Relaxed structures from a DFT study of Ni at the Σ3 (112)[1-10] symmetric tilt grain boundary in fcc Al

They can include metastable forms and reference structures, such as a clean host or a free molecule. Learned potentials proposed many of the starting structures, and made any amorphous part.

A periodic cell (128 Al and 1 Ni atoms), relaxed in r2SCAN with the first 16 atoms held:
129
Lattice="5.6493 6.9189 0 -5.6493 6.9189 0 0 0 26.7754" pbc="T T T"
Al -3.531 4.851 0.653
Al -0.706 4.851 0.653
Al 2.118 4.851 0.653
Al -0.706 11.77 0.653
Al -2.118 2.657 1.684
Al 0.706 2.657 1.684
Al -2.118 9.576 1.684
Al 0.706 9.576 1.684
Al -4.943 6.509 25.64
Al -2.118 6.509 25.64
Al 0.706 6.509 25.64
Al 3.531 6.509 25.64
Al -0.706 1.928 26.274
Al -3.531 8.847 26.274
Al -0.706 8.847 26.274
Al 2.118 8.847 26.274
Al -3.536 7.25 2.174
Al -0.71 7.25 2.174
Al 2.116 7.252 2.171
Al 4.941 7.25 2.175
Al -2.124 5.01 3.126
Al 0.701 5.011 3.124
Al 3.528 5.011 3.124
Al 0.701 11.929 3.126
Al -0.711 2.7 4.03
Al 2.114 2.7 4.03
Al -0.711 9.619 4.031
Al 2.113 9.619 4.034
Al -4.951 7.313 4.708
Al -2.13 7.313 4.708
Al 0.695 7.314 4.708
Al 3.523 7.314 4.709
Al -3.544 5.027 5.57
Al -0.723 5.028 5.567
Al 2.106 5.034 5.569
Al -0.715 11.948 5.566
Al -2.137 2.719 6.428
Al 0.687 2.723 6.423
Al -2.132 9.641 6.425
Al 0.692 9.636 6.43
Al -3.55 7.338 7.178
Al -0.732 7.34 7.175
Al 2.099 7.34 7.182
Al 4.931 7.341 7.173
Al -2.147 5.037 8.012
Al 0.677 5.039 8.005
Al 3.515 5.039 8.004
Al 0.69 11.955 8.013
Al 2.093 2.738 8.839
Al -0.732 2.748 8.86
Al -0.728 9.667 8.859
Al 2.096 9.668 8.871
Al -4.961 7.358 9.628
Al -2.158 7.36 9.629
Al 0.654 7.362 9.599
Al 3.527 7.364 9.599
Al 2.086 5.048 10.399
Al -0.743 5.07 10.439
Al -0.734 11.989 10.44
Al -3.561 5.059 10.466
Al -2.138 2.8 11.347
Al 0.688 2.776 11.273
Al -2.161 9.696 11.277
Al 0.668 9.72 11.345
Al 2.083 7.439 11.898
Al -3.565 7.42 12.111
Al -0.776 7.413 12.065
Al 4.944 7.416 12.063
Al 0.594 5.032 12.85
Al 3.563 5.039 12.851
Al -2.167 5.163 12.917
Al 0.675 12.084 12.918
Al 0.663 1.941 14.039
Ni 2.074 6.525 14.033
Al -2.154 8.859 14.042
Al 0.675 8.64 14.086
Al 3.48 8.637 14.086
Al -0.801 4.082 15.015
Al 2.077 4.197 15.024
Al 2.076 10.932 14.968
Al -0.697 11.001 15.014
Al -4.96 6.435 15.654
Al -2.19 6.435 15.653
Al 0.567 6.411 15.839
Al 3.582 6.41 15.839
Al -3.573 8.739 16.524
Al -0.739 1.811 16.572
Al -0.756 8.73 16.571
Al 2.076 8.715 16.608
Al -2.172 4.141 17.421
Al 0.663 4.126 17.428
Al -2.154 11.045 17.427
Al 0.679 11.06 17.421
Al -3.567 6.465 18.174
Al -0.771 6.456 18.234
Al 2.085 6.459 18.233
Al 4.937 6.457 18.23
Al 0.686 1.848 19.008
Al -2.156 8.762 19.012
Al 0.672 8.772 19.034
Al 3.51 8.774 19.032
Al 2.094 4.17 19.848
Al -0.734 4.168 19.853
Al -0.729 11.087 19.852
Al 2.093 11.096 19.855
Al -4.955 6.485 20.669
Al -2.144 6.487 20.671
Al 0.686 6.484 20.671
Al 3.516 6.483 20.668
Al -0.719 1.88 21.458
Al -3.549 8.801 21.458
Al -0.727 8.799 21.458
Al 2.102 8.802 21.463
Al -2.125 4.196 22.292
Al 0.7 4.195 22.288
Al -2.125 11.113 22.287
Al 0.699 11.114 22.293
Al -3.535 6.511 23.134
Al -0.712 6.51 23.13
Al 2.113 6.509 23.129
Al 4.939 6.509 23.128
Al 0.704 1.896 23.879
Al -2.124 8.814 23.878
Al 0.702 8.813 23.877
Al 3.528 8.814 23.877
Al -0.702 4.212 24.709
Al 2.122 4.216 24.71
Al -0.706 11.132 24.709
Al 2.122 11.133 24.712

A periodic cell (128 Al and 1 Ni atoms), relaxed in r2SCAN with the first 16 atoms held:
129
Lattice="5.6493 6.9189 0 -5.6493 6.9189 0 0 0 26.7754" pbc="T T T"
Al -3.531 4.851 0.653
Al -0.706 4.851 0.653
Al 2.118 4.851 0.653
Al -0.706 11.77 0.653
Al -2.118 2.657 1.684
Al 0.706 2.657 1.684
Al -2.118 9.576 1.684
Al 0.706 9.576 1.684
Al -4.943 6.509 25.64
Al -2.118 6.509 25.64
Al 0.706 6.509 25.64
Al 3.531 6.509 25.64
Al -0.706 1.928 26.274
Al -3.531 8.847 26.274
Al -0.706 8.847 26.274
Al 2.118 8.847 26.274
Al -3.533 7.257 2.171
Al -0.709 7.253 2.177
Al 2.116 7.253 2.172
Al 4.94 7.254 2.176
Al -2.123 5.02 3.124
Al 0.702 5.018 3.127
Al 3.529 5.019 3.126
Al 0.704 11.94 3.123
Al -0.71 2.718 4.03
Al 2.116 2.715 4.031
Al -0.708 9.636 4.03
Al 2.115 9.638 4.025
Al -4.95 7.333 4.715
Al -2.125 7.332 4.716
Al 0.699 7.331 4.707
Al 3.524 7.332 4.708
Al -3.544 5.056 5.57
Al -0.718 5.053 5.572
Al 2.108 5.054 5.567
Al -0.716 11.971 5.57
Al -2.138 2.746 6.416
Al 0.691 2.747 6.42
Al -2.13 9.666 6.422
Al 0.698 9.665 6.418
Al -3.548 7.369 7.195
Al -0.722 7.367 7.186
Al 2.101 7.368 7.181
Al 4.925 7.366 7.185
Al -2.146 5.067 8.017
Al 0.685 5.073 8.007
Al 3.513 5.074 8.007
Al 0.692 11.988 8.02
Al -0.754 2.773 8.817
Al 2.098 2.779 8.828
Al -0.702 9.691 8.823
Al 2.096 9.701 8.864
Al -4.967 7.385 9.64
Al -2.146 7.387 9.642
Al 0.691 7.389 9.636
Al 3.49 7.392 9.633
Al -0.746 5.094 10.448
Al -0.727 12.012 10.448
Al -3.56 5.092 10.486
Al 2.088 5.06 10.455
Al 0.573 2.781 11.203
Al -2.043 9.698 11.209
Al -2.171 2.8 11.336
Al 0.699 9.717 11.334
Al -0.696 7.396 12.083
Al 2.083 7.361 12.117
Al 4.867 7.401 12.08
Al -3.562 7.52 12.096
Al 0.651 5.092 12.919
Al 3.509 5.097 12.92
Al -2.162 5.187 12.933
Al 0.678 12.111 12.934
Ni 2.084 3.072 12.972
Al 0.682 8.78 14.07
Al 3.475 8.783 14.068
Al 0.563 1.71 14.179
Al -2.051 8.623 14.178
Al -0.785 4.089 15.033
Al -0.713 11.007 15.031
Al 2.075 11.009 15.007
Al 2.074 4.085 15.108
Al -4.975 6.389 15.748
Al -2.172 6.388 15.747
Al 0.662 6.406 15.662
Al 3.488 6.407 15.66
Al -0.76 1.784 16.594
Al -3.57 8.682 16.632
Al -0.732 8.702 16.594
Al 2.079 8.688 16.552
Al -2.168 4.09 17.438
Al 0.653 4.099 17.439
Al -2.144 11.018 17.438
Al 0.676 11.011 17.439
Al -3.566 6.411 18.211
Al -0.737 6.419 18.188
Al 2.085 6.42 18.174
Al 4.904 6.418 18.188
Al 0.671 1.812 19.027
Al -2.138 8.733 19.028
Al 0.686 8.723 19.023
Al 3.495 8.724 19.022
Al 2.094 4.138 19.849
Al -0.734 4.139 19.856
Al -0.729 11.057 19.858
Al 2.093 11.053 19.861
Al -4.964 6.457 20.664
Al -2.133 6.457 20.661
Al 0.691 6.45 20.659
Al 3.511 6.451 20.66
Al -0.726 1.851 21.461
Al -3.548 8.775 21.457
Al -0.72 8.772 21.462
Al 2.102 8.768 21.46
Al -2.125 4.173 22.293
Al 0.7 4.172 22.29
Al -2.124 11.093 22.291
Al 0.7 11.093 22.293
Al -3.536 6.492 23.127
Al -0.711 6.492 23.127
Al 2.115 6.492 23.123
Al 4.94 6.492 23.128
Al 0.703 1.882 23.879
Al -2.122 8.8 23.879
Al 0.703 8.8 23.876
Al 3.527 8.8 23.878
Al -0.701 4.207 24.714
Al 2.121 4.206 24.711
Al -0.705 11.123 24.711
Al 2.122 11.124 24.712

A periodic cell (127 Al and 1 Ni atoms), relaxed in r2SCAN with the first 16 atoms held:
128
Lattice="5.6493 6.9189 0 -5.6493 6.9189 0 0 0 26.7754" pbc="T T T"
Al -3.531 4.851 0.653
Al -0.706 4.851 0.653
Al 2.118 4.851 0.653
Al -0.706 11.77 0.653
Al -2.118 2.657 1.684
Al 0.706 2.657 1.684
Al -2.118 9.576 1.684
Al 0.706 9.576 1.684
Al -4.943 6.509 25.64
Al -2.118 6.509 25.64
Al 0.706 6.509 25.64
Al 3.531 6.509 25.64
Al -0.706 1.928 26.274
Al -3.531 8.847 26.274
Al -0.706 8.847 26.274
Al 2.118 8.847 26.274
Al -3.532 7.24 2.24
Al -0.709 7.238 2.235
Al 2.115 7.239 2.237
Al 4.942 7.24 2.235
Al -2.123 4.977 3.163
Al 0.702 4.977 3.163
Al 3.527 4.976 3.163
Al 0.704 11.895 3.163
Al -0.709 2.647 4.064
Al 2.115 2.646 4.063
Al -0.708 9.564 4.06
Al 2.115 9.567 4.063
Al -4.95 7.252 4.789
Al -2.126 7.25 4.788
Al 0.697 7.251 4.788
Al 3.523 7.252 4.787
Al -3.546 4.955 5.629
Al -0.72 4.955 5.63
Al 2.105 4.954 5.63
Al -0.719 11.873 5.627
Al -2.138 2.629 6.479
Al 0.688 2.629 6.479
Al -2.135 9.547 6.477
Al 0.685 9.549 6.476
Al -3.55 7.24 7.284
Al -0.728 7.24 7.289
Al 2.094 7.24 7.285
Al 4.921 7.239 7.287
Al -2.15 4.932 8.087
Al 0.681 4.93 8.087
Al 3.504 4.928 8.086
Al 0.676 11.847 8.086
Al -0.736 2.624 8.914
Al 2.09 2.621 8.915
Al -0.735 9.54 8.918
Al 2.088 9.54 8.914
Al -4.976 7.227 9.767
Al -2.152 7.23 9.786
Al 0.671 7.23 9.786
Al 3.494 7.226 9.766
Al -3.582 4.931 10.527
Al -0.745 4.931 10.516
Al 2.094 4.928 10.529
Al -0.746 11.845 10.539
Al 0.669 2.61 11.338
Al -2.163 9.536 11.339
Al 0.674 9.534 11.339
Al 3.495 9.529 11.337
Al -3.575 7.244 12.341
Al 2.076 7.243 12.343
Al 4.9 7.255 12.278
Al -0.75 7.272 12.381
Al -2.18 4.905 12.911
Al 0.678 4.907 12.911
Al 3.542 4.887 12.989
Al 0.601 11.805 12.989
Al -2.124 9.107 14.048
Al 0.673 2.038 14.053
Al 3.476 8.956 14.055
Al 0.631 9.105 14.051
Al -0.751 4.241 15.099
Al 2.076 4.228 15.102
Al 2.071 11.147 15.103
Ni -0.751 11.168 15.087
Al -2.173 6.62 15.447
Al -5.038 6.484 15.538
Al 3.535 6.485 15.54
Al 0.669 6.621 15.46
Al -0.747 1.86 16.499
Al -3.589 8.794 16.513
Al 2.092 8.796 16.514
Al -0.745 8.911 16.452
Al -2.17 4.216 17.425
Al 0.676 4.219 17.424
Al -2.115 11.155 17.352
Al 0.619 11.151 17.354
Al -3.581 6.52 18.093
Al -0.748 6.546 18.051
Al 2.089 6.52 18.092
Al 4.904 6.548 18.144
Al -2.144 8.835 18.935
Al 0.67 8.835 18.939
Al 0.679 1.913 18.972
Al 3.498 8.834 18.974
Al -0.733 4.242 19.822
Al 2.103 4.233 19.815
Al -0.734 11.154 19.8
Al 2.079 11.15 19.817
Al -4.958 6.539 20.616
Al -2.138 6.544 20.598
Al 0.683 6.546 20.599
Al 3.506 6.541 20.617
Al -0.724 1.927 21.42
Al -3.542 8.844 21.413
Al -0.725 8.845 21.403
Al 2.093 8.845 21.413
Al -2.133 4.233 22.252
Al 0.702 4.234 22.252
Al -2.123 11.149 22.256
Al 0.694 11.149 22.257
Al -3.536 6.538 23.093
Al -0.713 6.539 23.091
Al 2.109 6.541 23.096
Al 4.938 6.54 23.098
Al 0.705 1.92 23.853
Al -2.121 8.836 23.853
Al 0.697 8.836 23.854
Al 3.524 8.839 23.854
Al -0.704 4.229 24.689
Al 2.122 4.228 24.692
Al -0.707 11.146 24.697
Al 2.119 11.145 24.69

A periodic cell (127 Al and 1 Ni atoms), relaxed in r2SCAN with the first 16 atoms held:
128
Lattice="5.6493 6.9189 0 -5.6493 6.9189 0 0 0 26.7754" pbc="T T T"
Al -3.531 4.851 0.653
Al -0.706 4.851 0.653
Al 2.118 4.851 0.653
Al -0.706 11.77 0.653
Al -2.118 2.657 1.684
Al 0.706 2.657 1.684
Al -2.118 9.576 1.684
Al 0.706 9.576 1.684
Al -4.943 6.509 25.64
Al -2.118 6.509 25.64
Al 0.706 6.509 25.64
Al 3.531 6.509 25.64
Al -0.706 1.928 26.274
Al -3.531 8.847 26.274
Al -0.706 8.847 26.274
Al 2.118 8.847 26.274
Al -3.532 7.266 2.197
Al -0.708 7.265 2.184
Al 2.115 7.265 2.191
Al 4.94 7.267 2.199
Al -2.121 5.043 3.148
Al 0.696 5.045 3.145
Al 3.523 5.047 3.146
Al 0.704 11.964 3.146
Al -0.713 2.765 4.066
Al 2.109 2.765 4.063
Al -0.712 9.685 4.06
Al 2.117 9.684 4.063
Al -4.948 7.387 4.737
Al -2.125 7.386 4.735
Al 0.691 7.387 4.731
Al 3.516 7.388 4.736
Al -3.535 5.126 5.614
Al -0.719 5.13 5.626
Al 2.097 5.126 5.614
Al -0.719 12.046 5.604
Al -2.131 2.846 6.494
Al 0.689 2.845 6.495
Al -2.14 9.763 6.471
Al 0.698 9.763 6.471
Al -3.536 7.47 7.205
Al -0.725 7.478 7.225
Al 2.088 7.468 7.204
Al 4.924 7.474 7.192
Al -2.129 5.189 8.104
Al 0.677 5.188 8.099
Al 3.506 5.186 8.057
Al 0.691 12.107 8.057
Al -0.73 9.851 8.9
Al -0.733 2.922 9.011
Al 2.099 2.903 8.965
Al 2.09 9.825 8.962
Al -4.965 7.527 9.605
Al 3.493 7.524 9.602
Al -2.102 7.557 9.684
Al 0.636 7.554 9.681
Al -3.57 5.232 10.524
Al 2.1 5.228 10.525
Al -0.735 12.129 10.528
Al -0.732 5.339 10.599
Al -2.101 9.862 11.471
Al 0.628 9.866 11.465
Al -2.157 3.095 11.574
Al 0.682 3.091 11.568
Al -3.573 7.629 11.939
Al 2.092 7.627 11.938
Al 4.909 7.635 11.946
Ni -0.73 7.654 11.954
Al 3.488 5.445 12.974
Al -2.111 5.63 13.006
Al 0.639 5.626 13.004
Al 0.68 12.365 12.976
Al -2.105 8.429 14.023
Al 0.611 8.428 14.025
Al 0.681 1.573 14.1
Al 3.473 8.489 14.098
Al -0.75 3.923 14.749
Al 2.073 3.892 14.762
Al -0.75 10.806 14.801
Al 2.074 10.809 14.764
Al -4.997 6.219 15.695
Al -2.177 6.225 15.721
Al 0.664 6.223 15.722
Al 3.486 6.218 15.695
Al -0.75 1.65 16.52
Al -3.565 8.564 16.509
Al -0.751 8.555 16.498
Al 2.064 8.562 16.511
Al -2.159 3.958 17.293
Al 0.664 3.96 17.293
Al -2.162 10.874 17.297
Al 0.665 10.873 17.296
Al -3.574 6.293 18.145
Al -0.745 6.295 18.149
Al 2.082 6.297 18.145
Al 4.903 6.296 18.139
Al 0.677 1.705 18.96
Al -2.148 8.621 18.96
Al 0.676 8.621 18.96
Al 3.498 8.624 18.96
Al -0.734 4.039 19.767
Al 2.091 4.039 19.77
Al -0.732 10.954 19.767
Al 2.091 10.955 19.77
Al -4.962 6.365 20.612
Al -2.14 6.367 20.616
Al 0.685 6.369 20.613
Al 3.512 6.367 20.613
Al -0.725 1.779 21.415
Al -3.548 8.698 21.414
Al -0.723 8.7 21.414
Al 2.1 8.699 21.413
Al -2.124 4.11 22.243
Al 0.7 4.111 22.243
Al -2.123 11.031 22.243
Al 0.7 11.031 22.243
Al -3.536 6.446 23.092
Al -0.712 6.444 23.093
Al 2.115 6.448 23.091
Al 4.939 6.447 23.091
Al 0.704 1.844 23.855
Al -2.121 8.761 23.854
Al 0.703 8.76 23.853
Al 3.529 8.763 23.855
Al -0.702 4.187 24.691
Al 2.124 4.188 24.688
Al -0.701 11.107 24.69
Al 2.122 11.105 24.687

A periodic cell (127 Al and 1 Ni atoms), relaxed in r2SCAN with the first 16 atoms held:
128
Lattice="5.6493 6.9189 0 -5.6493 6.9189 0 0 0 26.7754" pbc="T T T"
Al -3.531 4.851 0.653
Al -0.706 4.851 0.653
Al 2.118 4.851 0.653
Al -0.706 11.77 0.653
Al -2.118 2.657 1.684
Al 0.706 2.657 1.684
Al -2.118 9.576 1.684
Al 0.706 9.576 1.684
Al -4.943 6.509 25.64
Al -2.118 6.509 25.64
Al 0.706 6.509 25.64
Al 3.531 6.509 25.64
Al -0.706 1.928 26.274
Al -3.531 8.847 26.274
Al -0.706 8.847 26.274
Al 2.118 8.847 26.274
Al -3.532 7.239 2.231
Al -0.709 7.239 2.235
Al 2.117 7.24 2.237
Al 4.942 7.241 2.235
Al -2.122 4.978 3.163
Al 0.703 4.976 3.164
Al 3.528 4.977 3.159
Al 0.702 11.897 3.161
Al -0.707 2.65 4.064
Al 2.119 2.646 4.063
Al -0.713 9.565 4.061
Al 2.114 9.569 4.062
Al -4.948 7.253 4.787
Al -2.128 7.253 4.79
Al 0.695 7.252 4.786
Al 3.524 7.254 4.785
Al -3.549 4.961 5.632
Al -0.718 4.959 5.633
Al 2.108 4.955 5.628
Al -0.724 11.875 5.626
Al -2.139 2.638 6.469
Al 0.696 2.633 6.477
Al -2.135 9.557 6.485
Al 0.68 9.552 6.479
Al 2.095 7.246 7.267
Al 4.922 7.245 7.268
Al -3.554 7.252 7.287
Al -0.727 7.251 7.29
Al -2.149 4.947 8.078
Al 0.69 4.931 8.081
Al 3.503 4.936 8.098
Al 0.668 11.85 8.079
Al -0.732 2.628 8.893
Al 2.102 2.635 8.946
Al 2.088 9.545 8.895
Al -0.749 9.553 8.945
Al 3.494 7.24 9.74
Al -5.001 7.215 9.764
Al 0.692 7.213 9.769
Al -2.156 7.254 9.793
Al -3.583 4.917 10.501
Al -0.733 4.92 10.501
Al 2.127 4.943 10.57
Al -0.79 11.859 10.565
Al 0.65 2.581 11.317
Al 0.69 9.495 11.319
Al 3.494 9.495 11.312
Al -2.155 9.642 11.47
Al -3.594 7.245 12.283
Al -0.732 7.243 12.282
Al 2.122 7.166 12.391
Al 4.85 7.17 12.385
Ni 3.493 5.015 12.83
Al -2.167 4.911 12.877
Al 0.707 4.862 12.853
Al 0.61 11.778 12.851
Al 0.659 2.03 14.027
Al 0.661 8.948 14.033
Al 3.484 9.099 13.992
Al -2.164 8.865 14.079
Al 2.142 4.238 14.953
Al -0.819 11.156 14.954
Al -0.71 4.262 15.06
Al 2.028 11.182 15.06
Al 3.485 6.614 15.161
Al -2.164 6.544 15.614
Al -5.016 6.57 15.584
Al 0.688 6.572 15.58
Al -0.765 1.901 16.486
Al -3.579 8.838 16.507
Al -0.742 8.839 16.507
Al 2.093 8.823 16.487
Al -2.159 4.229 17.413
Al 0.689 4.227 17.396
Al 0.643 11.145 17.397
Al -2.158 11.168 17.365
Al -3.577 6.539 18.121
Al -0.735 6.54 18.12
Al 2.099 6.543 18.089
Al 4.889 6.543 18.093
Al 0.67 1.914 18.961
Al -2.149 8.84 18.954
Al 0.681 8.835 18.962
Al 3.502 8.83 18.955
Al -0.728 4.234 19.813
Al 2.096 4.233 19.811
Al -0.736 11.153 19.813
Al 2.088 11.154 19.815
Al -4.971 6.539 20.605
Al -2.139 6.542 20.612
Al 0.694 6.54 20.604
Al 3.512 6.539 20.616
Al -0.723 1.925 21.416
Al -3.551 8.842 21.415
Al -0.726 8.845 21.415
Al 2.101 8.845 21.415
Al -2.128 4.233 22.256
Al 0.699 4.234 22.256
Al -2.129 11.151 22.262
Al 0.696 11.156 22.256
Al -3.54 6.541 23.099
Al -0.713 6.54 23.099
Al 2.108 6.544 23.096
Al 4.935 6.543 23.095
Al 0.7 1.92 23.853
Al -2.126 8.836 23.857
Al 0.699 8.84 23.854
Al 3.526 8.84 23.856
Al -0.706 4.229 24.693
Al 2.115 4.228 24.691
Al -0.706 11.147 24.691
Al 2.119 11.147 24.691

A periodic cell (127 Al and 1 Ni atoms), relaxed in r2SCAN with the first 16 atoms held:
128
Lattice="5.6493 6.9189 0 -5.6493 6.9189 0 0 0 26.7754" pbc="T T T"
Al -3.531 4.851 0.653
Al -0.706 4.851 0.653
Al 2.118 4.851 0.653
Al -0.706 11.77 0.653
Al -2.118 2.657 1.684
Al 0.706 2.657 1.684
Al -2.118 9.576 1.684
Al 0.706 9.576 1.684
Al -4.943 6.509 25.64
Al -2.118 6.509 25.64
Al 0.706 6.509 25.64
Al 3.531 6.509 25.64
Al -0.706 1.928 26.274
Al -3.531 8.847 26.274
Al -0.706 8.847 26.274
Al 2.118 8.847 26.274
Al -3.53 7.241 2.22
Al -0.711 7.24 2.219
Al 2.115 7.243 2.224
Al 4.944 7.242 2.224
Al -2.125 4.984 3.156
Al 0.699 4.984 3.152
Al 3.525 4.987 3.151
Al 0.703 11.903 3.15
Al -0.712 2.663 4.06
Al 2.115 2.661 4.057
Al -0.713 9.579 4.057
Al 2.112 9.582 4.06
Al -4.95 7.269 4.769
Al -2.13 7.271 4.78
Al 0.693 7.269 4.772
Al 3.519 7.274 4.767
Al -3.546 4.978 5.614
Al -0.724 4.98 5.615
Al 2.099 4.98 5.602
Al -0.719 11.899 5.599
Al -2.139 2.663 6.478
Al 0.688 2.654 6.466
Al -2.139 9.578 6.471
Al 0.684 9.575 6.467
Al 2.096 7.276 7.246
Al 4.917 7.277 7.247
Al -3.555 7.271 7.273
Al -0.734 7.271 7.269
Al 3.5 4.978 8.02
Al -2.152 4.956 8.07
Al 0.689 4.952 8.058
Al 0.661 11.871 8.057
Al 2.111 2.647 8.919
Al -0.72 2.651 8.928
Al -0.764 9.564 8.922
Al 2.067 9.568 8.926
Al 3.491 7.245 9.744
Al -5.002 7.251 9.726
Al -2.159 7.318 9.749
Al 0.685 7.253 9.727
Al 2.11 4.905 10.47
Al -3.577 4.97 10.491
Al -0.742 4.97 10.49
Al -0.777 11.824 10.473
Ni -2.163 9.579 11.094
Al -2.158 2.662 11.34
Al 0.788 2.668 11.358
Al 0.553 9.583 11.357
Al 2.083 7.249 12.24
Al 4.894 7.245 12.245
Al -3.549 7.348 12.183
Al -0.774 7.352 12.18
Al 3.484 4.701 12.782
Al -2.162 5.013 12.887
Al 0.642 4.989 12.89
Al 0.682 11.906 12.893
Al -2.164 9.037 13.835
Al 0.652 1.994 14.045
Al 0.667 8.908 14.05
Al 3.484 8.896 14.036
Al 2.073 4.222 15.044
Al -0.756 11.138 15.043
Al -0.763 4.21 15.055
Al 2.083 11.127 15.056
Al -2.162 6.584 15.525
Al -4.992 6.535 15.606
Al 0.661 6.537 15.611
Al 3.486 6.539 15.622
Al -0.748 1.886 16.532
Al -3.56 8.808 16.49
Al -0.764 8.809 16.496
Al 2.073 8.805 16.532
Al -2.159 4.213 17.418
Al 0.664 4.204 17.418
Al -2.16 11.121 17.415
Al 0.664 11.123 17.418
Al -3.566 6.52 18.125
Al -0.749 6.522 18.123
Al 2.079 6.519 18.139
Al 4.907 6.519 18.14
Al 0.681 1.892 18.969
Al -2.15 8.814 18.971
Al 0.668 8.815 18.971
Al 3.5 8.817 18.983
Al -0.733 4.221 19.829
Al 2.091 4.215 19.829
Al -0.734 11.135 19.829
Al 2.087 11.138 19.828
Al -4.962 6.525 20.623
Al -2.14 6.523 20.626
Al 0.685 6.527 20.622
Al 3.511 6.524 20.625
Al -0.723 1.913 21.427
Al -3.55 8.833 21.426
Al -0.727 8.832 21.427
Al 2.097 8.833 21.429
Al -2.127 4.223 22.269
Al 0.696 4.224 22.27
Al -2.129 11.143 22.27
Al 0.697 11.144 22.27
Al -3.538 6.532 23.106
Al -0.714 6.531 23.107
Al 2.112 6.533 23.108
Al 4.936 6.533 23.106
Al 0.701 1.913 23.86
Al -2.125 8.83 23.861
Al 0.701 8.831 23.862
Al 3.526 8.831 23.862
Al -0.706 4.223 24.698
Al 2.119 4.224 24.698
Al -0.704 11.143 24.698
Al 2.121 11.144 24.7

A slab (127 Al atoms), relaxed in r2SCAN with the first 16 atoms held:
127
Lattice="5.6493 6.9189 0 -5.6493 6.9189 0 0 0 38.37" pbc="T T F"
Al -4.946 6.521 17.915
Al -2.121 6.521 17.915
Al 0.703 6.521 17.915
Al 3.528 6.521 17.915
Al -0.709 1.93 18.584
Al -3.534 8.849 18.584
Al -0.709 8.849 18.584
Al 2.116 8.849 18.584
Al -3.534 4.887 19.699
Al -0.709 4.887 19.699
Al 2.116 4.887 19.699
Al -0.709 11.806 19.699
Al -2.121 2.718 20.741
Al 0.703 2.717 20.741
Al -2.121 9.637 20.741
Al 0.703 9.637 20.741
Al 0.728 1.971 6.459
Al -2.098 8.892 6.462
Al 0.729 8.893 6.462
Al 3.551 8.891 6.46
Al -0.686 4.23 7.239
Al 2.139 4.231 7.238
Al -0.685 11.151 7.237
Al 2.139 11.15 7.238
Al -4.925 6.534 7.937
Al -2.101 6.535 7.937
Al 0.724 6.535 7.938
Al 3.548 6.535 7.938
Al -0.683 1.937 8.889
Al -3.508 8.856 8.889
Al -0.684 8.858 8.891
Al 2.142 8.857 8.89
Al -2.097 4.246 9.7
Al 0.728 4.245 9.7
Al -2.097 11.164 9.7
Al 0.728 11.166 9.7
Al -3.513 6.557 10.46
Al -0.688 6.557 10.461
Al 2.136 6.557 10.461
Al 4.961 6.557 10.46
Al 0.722 1.936 11.305
Al -2.104 8.854 11.306
Al 0.723 8.856 11.305
Al 3.547 8.856 11.306
Al -0.698 4.253 12.123
Al 2.127 4.254 12.123
Al -0.698 11.173 12.123
Al 2.127 11.173 12.123
Al -4.938 6.555 12.932
Al -2.112 6.554 12.932
Al 0.711 6.554 12.931
Al 3.536 6.554 12.932
Al -0.7 1.936 13.747
Al -3.525 8.853 13.747
Al -0.701 8.854 13.746
Al 2.125 8.855 13.746
Al -2.116 4.242 14.564
Al 0.708 4.24 14.564
Al -2.116 11.158 14.563
Al 0.708 11.16 14.562
Al -3.531 6.544 15.405
Al -0.706 6.543 15.405
Al 2.119 6.543 15.405
Al 4.943 6.543 15.407
Al 0.705 1.927 16.174
Al -2.119 8.846 16.172
Al 0.706 8.847 16.172
Al 3.53 8.847 16.173
Al -0.703 4.228 16.992
Al 2.12 4.227 16.992
Al -0.704 11.144 16.991
Al 2.12 11.147 16.991
Al -3.532 7.295 21.235
Al -0.706 7.294 21.242
Al 2.118 7.293 21.231
Al 4.942 7.293 21.235
Al -2.122 5.055 22.19
Al 0.701 5.056 22.188
Al 3.526 5.058 22.183
Al 0.703 11.978 22.187
Al -0.707 2.736 23.101
Al 2.117 2.739 23.097
Al -0.707 9.661 23.096
Al 2.118 9.658 23.096
Al -4.94 7.349 23.779
Al 3.532 7.348 23.779
Al -2.116 7.351 23.784
Al 0.706 7.352 23.783
Al -3.529 5.065 24.646
Al -0.703 5.059 24.639
Al 2.124 5.064 24.638
Al -0.7 11.981 24.637
Al 0.715 2.748 25.511
Al -2.114 2.752 25.511
Al -2.11 9.672 25.505
Al 0.709 9.674 25.504
Al 4.952 7.368 26.25
Al -3.517 7.37 26.265
Al -0.699 7.365 26.25
Al 2.121 7.369 26.264
Al -2.111 5.055 27.08
Al 0.729 5.053 27.08
Al 3.544 5.054 27.082
Al 0.719 11.977 27.082
Al -0.692 9.654 27.949
Al 2.134 2.744 27.956
Al -0.686 2.761 27.966
Al 2.131 9.661 27.959
Al -4.929 7.359 28.7
Al -2.076 7.352 28.727
Al 0.706 7.352 28.718
Al 3.559 7.356 28.695
Al -3.515 5.034 29.504
Al 2.144 5.038 29.501
Al -0.686 5.084 29.491
Al -0.684 11.958 29.499
Al -2.087 9.608 30.45
Al 0.705 9.61 30.439
Al -2.087 2.754 30.482
Al 0.708 2.75 30.488
Al -3.527 7.349 31.121
Al 2.162 7.347 31.113
Al 4.968 7.325 31.149
Al -2.071 5.133 31.887
Al 0.693 5.146 31.875
Al 3.544 5.054 31.93
Al 0.736 11.967 31.934
